Calculated properties

According to r2SCAN on HSE06 geometries, Sc on Sn's site in rutile SnO2 (space group P42/mnm) (charge +1, spin 1, about C2v symmetry, nucleus: O with 2 Sn at 2.18 Å and 1 Sc at 2.27 Å, with the most spin, mean of 2 alike) (remark: in a test radical the isotropic part was over 25% off the all-electron value) has an isotropic ¹⁷O hyperfine coupling a of -44.7 MHz and an axial ¹⁷O hyperfine coupling b (A∥ = a + 2b) of -55.7 MHz.
According to RPBE at r2SCAN's lattice, a selenium–sulfur defect pair (Se_Si–S_Si) in diamond cubic Si (space group Fd-3m) (charge +1, C3v symmetry, atom: the defect's S, with 3 Si as neighbours) has a single-atom (Einstein) wavenumber (stiffest axis, with all other atoms held, 64-site cell, one k-point) of 294 cm-1.
At the rev-vdW-DF2 level, the reaction (CH3)3CNH2* → CH3C(CH2)(CH3)NH2* + H* on Rh(111) precovered with 1.9 (MeCp) per nm² (1.57 nm² cell) (remark: this method missed its lab check on clean surfaces' barriers; any barrier to entering the layer is left out) shows an energy of the transition state relative to the gas-phase reactant of -0.41 eV.
According to a mean-field microkinetic model on rev-vdW-DF2 (worse than guessing on published processes), thermal ALD of NiSi on Ni/Si-terminated NiSi(010) (axes b < a < c) from NiCp2, then SiH2I2 (doses: 10 Pa for 2 s then 100 Pa for 10 s, with 5 s purges) (remark: this model missed its lab check; growth from the precursor alone may be false; the model has no sink for the precursor's carbon, so any that stays limits growth; some by-products' volatility is assumed; by-products leave only because the model's crowding weakens their binding; self-limited growth, off the film's composition, with solid SiC favoured) has a net Ni growth per cycle (400 °C) of 0.96 atoms/nm² and a net Si growth per cycle (400 °C) of 1.9 atoms/nm².
At the r2SCAN on HSE06 geometries level, Mg on Hf's site next to Zr on Hf's site in monoclinic HfO2 (space group P21/c) (charge -1, spin 1/2, about C1 symmetry, nucleus: Zr with 7 O at 1.97 to 2.32 Å, part of the defect, 4.33 Å from the atom with the most spin) (remark: this charge is never the stable one) shows a quadrupole coupling eQVzz/h of ⁹¹Zr of -24.4 MHz and a net spin on the atom (in its Voronoi cell) of 0.000 electrons.
At the r²SCAN level, an H atom (neighbours Zn at 1.60 Å (which has 4 O), Zn at 1.97 Å (4 O); nearest O at 2.40 and 2.69 Å) at interstitial H (charge -1; as H on metal; nearest metals Zn at 1.6 Å, Zn at 2.0 Å, Zn at 2.4 Å, Ga at 2.5 Å and Ga at 2.9 Å) in a-Ga-Zn-O (cation ratio Ga:Zn = 1:2) (remark: such values missed their lab check, which had only other elements; a learned potential made the glass; usually not the lowest form at this charge; includes a lasting rearrangement of the glass) shows a quadrupole coupling C_Q of ²H of 0.055 MHz and a field-gradient asymmetry η of 0.30.
According to rev-vdW-DF2, surface decomposition of CHNH2* to CNH2* + H* on the Si termination of Mo5Si3(110) has a C-H distance in the transition state (breaking bond) of 1.59 Å, a magnitude of the transition state's imaginary frequency (rigid slab) of 735 cm-1, a net Bader charge on the adsorbate in the transition state of -0.44 e and a zero-point correction to the forward barrier of -0.18 eV.
According to r²SCAN, an In atom (bonded to 6 O; 2.90 Å from the defect) at interstitial H (charge +1; as a hydroxyl; nearest metals Zn at 2.2 Å, In at 2.6 Å, In at 2.7 Å, In at 2.7 Å and In at 2.9 Å) in a-In-Zn-O (cation ratio In:Zn = 1:1) (remark: such values missed their lab check, which had only other elements; a learned potential made the glass; the sign means little, as η is near 1) has a quadrupole coupling C_Q of ¹¹⁵In of 110 MHz and a field-gradient asymmetry η of 0.98.
At the r²SCAN level, a Ga atom (bonded to 4 O; 3.63 Å from the defect) at an O vacancy with one H 2.6 Å away (charge -1; as H on metal; the missing O was bonded to 1 In, 1 Ga and 2 Zn; the metals nearest to the vacant site are Ga at 1.6 Å, In at 1.7 Å, Zn at 2.2 Å, Zn at 2.3 Å and Zn at 3.6 Å) in a-InGaZnO (In:Ga:Zn = 2:1:1) (remark: such values missed their lab check; a learned potential made the glass; metals trap two of the electrons, and in HSE06 such forms are almost never as stable as charge +1) shows a quadrupole coupling C_Q of ⁷¹Ga of 12.3 MHz and a field-gradient asymmetry η of 0.66.
At the r2SCAN+rVV10 level, the reaction O-H* + MgCp2 → O-Mg(C5H5)* + CpH (first ligand exchange) on hydroxylated anatase TiO2(001) with 4.7 terminal OH/nm² (surface cell area 1.28 nm²) shows a length of the new Mg-O bond in the product of 1.99 Å.
According to PBE0-D3(BJ) on r2SCAN+rVV10 geometries, the reaction Si-C + HCl → Si-Cl + H-C of one molecule with one Si-C bond in hydrogenated amorphous silicon-carbon alloy (a-SiC:H) with 42 at.% H (model composition Si40C44H60) (at one 1.9 Å bond chosen for a low-lying TS, where the attacked Si has 4 C neighbors and the leaving C has 4 Si, at 84°, 104° and 136° to the bond) (remark: the glass is a bond-switching model) has a calculated gap of the cell at Γ (before the molecule comes) of 4.57 eV, a calculated gap of the cell at Γ (with the molecule beside it, before it reacts) of 4.58 eV and a calculated gap of the cell at Γ (in the product) of 4.59 eV.
According to r²SCAN, I on Ge's site in diamond-cubic Ge (space group Fd-3m) (charge +1) (remark: rough, as its electronic state depends on the k-points) has a displacement of I from the lattice site of 0.06 Å.
According to r²SCAN, an additional La atom in porous low-k organosilicate (SiCOH) containing two CH3 groups for every three Si (q = +1, cell-to-cell mean) (remark: the glass is a bond-switching model; a saddle is unconfirmed) has a Bader charge of La (at the transition state of migration) of 2.15 e, a net spin moment (at the transition state of migration) of 0.0 μB, a distance from La to its nearest atom (at the transition state of migration) of 2.04 Å and a strain energy of the glass (at the transition state of migration) of 10.06 eV.
At the transition-state theory on RPBE with r2SCAN+rVV10's prefactor level, a single Ni adatom at an A step (with a square microfacet) of Re(0001) (remark: the same calculation in r2SCAN+rVV10 missed its lab check on barriers) shows a rate per path of hopping on the terrace (25 °C) of 3.7e+06 s⁻¹, a rate per path of hopping on the terrace (100 °C) of 6e+07 s⁻¹, a rate per path of hopping on the terrace (250 °C) of 1.4e+09 s⁻¹ and a rate per path of hopping on the terrace (400 °C) of 8.4e+09 s⁻¹.
According to r2SCAN+rVV10 on rev-vdW-DF2 geometries, an ordered monolayer of the phosphonic acid C12H24F3O3P (R-PO(OH)2 → RPO3H* + ½ H2, R = 12,12,12-trifluorododecyl) on pristine Al(111) (remark: not checked against measurements; a thicker slab binds a little more weakly; a small difference, which magnifies errors) has a reaction energy per added molecule (on going from 3.63 to 4.15 per nm², negative if favourable) of -3.2 eV and a reaction energy per added molecule (on going from 4.15 to 4.84 per nm², negative if favourable) of -3.6 eV.
At the PBEsol ΔSCF on HSE06 geometries level, an N atom (bonded to 2 Si at 1.66 to 1.69 Å with an angle of 138°; 3.5 Å from the defect's centre; 0.3 Å into the Si from the interface) at an N vacancy (charge -1; 3.2 Å into the amorphous Si2N2O from the interface) in a stack of Si2N2O/Si(001) stack (remark: atoms' shifts narrowly missed their lab check; one small model of the interface; includes this model's interface dipole) shows a core-level N 1s binding-energy shift (relative to the mean line inside the amorphous Si2N2O without the defect) of -2.36 eV, an initial-state part of the N 1s shift (relative to the mean line inside the amorphous Si2N2O without the defect) of -1.17 eV and a final-state (screening) part of the N 1s shift (relative to the mean line inside the amorphous Si2N2O without the defect) of -1.19 eV.
At the optB88-vdW//rev-vdW-DF2 level, the reaction O2* → 2 O* on Ru(0001) precovered with 5.9 Cl per nm² (1.02 nm² cell) (remark: the same calculation in rev-vdW-DF2 missed its lab check on clean surfaces' barriers) shows an activation barrier from the adsorbed reactant of 0.02 eV and a reverse activation barrier from the separately adsorbed products of 3.37 eV.
According to TASK on r2SCAN geometries, ZnO (space group P6_3mc) doped with 8.8×10²⁰ cm⁻³ of Ce replacing 2.08% of the Zn atoms (neutral dopants repeated periodically, r2SCAN lattice constants of the undoped host, site symmetry m (Cs), SOC neglected) (remark: the same calculation in HSE06 missed its lab check; another form is close in energy, and other methods may prefer it; the relaxation didn't fully converge) has a rise of the absorption edge (undoped host with as many electrons in rigid bands) of 1.097 eV, an optical effective mass (undoped host with as many electrons in rigid bands) of 0.432 m_e and a unscreened plasma energy (undoped host with as many electrons in rigid bands) of 1.68 eV.
At the optB86b-vdW on r2SCAN geometries level, a nickel-on-silicon substitution in Mo3Si (space group Pm-3n) (Δμi ≤ 0 and vacancy E_f ≥ 0 as the only bounds on the rich limits, no limits from other compounds) (remark: not checked against measurements) shows a solution energy (Mo-rich, Ni from bulk Ni) of -0.17 eV and a solution energy (Si-rich, Ni from bulk Ni) of 1.05 eV.
At the r2SCAN on r2SCAN+rVV10 geometries level, a surface O atom (bonded to H and Zn, and to Sn of the adsorbate; donating an H bond to O; 0.6 Å above the adsorbate-free surface's top heavy atom) beside the adsorbed product of the step O-H* + SnMe(NMe2)3 → O-SnMe(NMe2)2* + HNMe2 on hydroxylated (0001) slab of wurtzite ZnO (bridging OH: 5.6 nm⁻²) (adsorbed at an areal density of 0.92/nm²) (remark: the slab has an unscreened polarization field; the product may have lower forms) shows a Bader charge of O (ground state) of -1.33 e and a Bader charge of O (with the core hole, counting its charge) of -0.84 e.
According to a mean-field microkinetic model on optB88-vdW//rev-vdW-DF2 (worse than guessing on published processes), TiN thermal ALD with alternating Ti(C6H6)2 and N2H4 pulses, Ti(C6H6)2 first, on TiN(100) with mixed N–Ti termination (doses: 10 Pa for 2 s then 100 Pa for 10 s, with 5 s purges) (remark: this model missed its lab check; the model lacks some of a nitride's states, so a lack of growth may be false; growth from the precursor alone may be false; the model has no sink for the precursor's carbon, so any that stays limits growth; near this end, the lack of growth may be false, as a ligand can't leave in the model) has a lowest temperature of the ALD window (scanned from 50 to 400 °C) of 275 °C.
According to PBEsol on HSE06 geometries, a vanadium-on-silicon substitution paired with a boron-on-silicon substitution in 4H-SiC (4H polytype, charge -1, spin 1/2, on the hexagonal site of Si and the quasi-cubic site of Si, about C1 symmetry, nucleus: Si with 4 C at 1.86 to 1.89 Å, 3.09 Å from the atom with the most spin) (remark: the isotropic part lacks core polarization) has an isotropic ²⁹Si hyperfine coupling a of -45.6 MHz and an axial ²⁹Si hyperfine coupling b (A∥ = a + 2b) of -1.91 MHz.
According to HSE, C at an interstitial site near the interface between (0001)-oriented 4H-SiC and its Al2O3 overlayer (d = 4.4 Å on the 4H-SiC side of interface 1 with Al2O3, Si face (0001), bonding 1C+2Si (q = +2), 1C+3Si (q = -2)) (remark: one site in one model; this method missed its lab check) has a vertical level above valence band of 4H-SiC (charge -1 to -2) of 3.27 eV, a relaxation energy after the vertical transition (charge -1 to -2) of 0.48 eV, a vertical level above valence band of 4H-SiC (charge -2 to -1) of 2.24 eV, a relaxation energy after the vertical transition (charge -2 to -1) of 0.54 eV and a mass-weighted displacement ΔQ between the charge states (-1/-2) of 1.4 amu^½ Å.
According to PBEsol on r2SCAN geometries, an extra W atom in OSG (SiCOH) with a CH3:Si ratio of 1:3 (charge state +1, EF at midgap, averaged over the lowest-energy site of each cell) (remark: not checked against measurements; the glass is a bond-switching model) has a solution energy (against bulk W) of 6.28 eV and a solution energy (against a free W atom) of -2.87 eV.